Simulation summary

LAK on r2SCAN geometries run on amorphous indium gallium oxide with an atomic In:Ga ratio of 1:5, Ga atom (bonded to 4 O; 3.54 Å from the defect) at an O vacancy holding two H (charge +2; as one H on metal and a hydroxyl; the missing O was bonded to 3 Ga; nearest metals Ga at 2.0 Å, Ga at 2.2 Å, Ga at 2.6 Å, Ga at 3.2 Å and Ga at 3.4 Å) (remark: such values missed their lab check; a learned potential made the glass) finished: quadrupole coupling C_Q of ⁷¹Ga = 14.1 MHz
r2SCAN-D4//PBE0-D3(BJ) run on the gas-phase reaction Ir(iPr-amd)(chd) → Ir(iPr-amd) + chd, chd: 1,3-cyclohexadiene, iPr-amd: N,N'-diisopropylacetamidinato (remark: not checked against measurements) finished: bond dissociation enthalpy at 298 K = 417.2 kJ/mol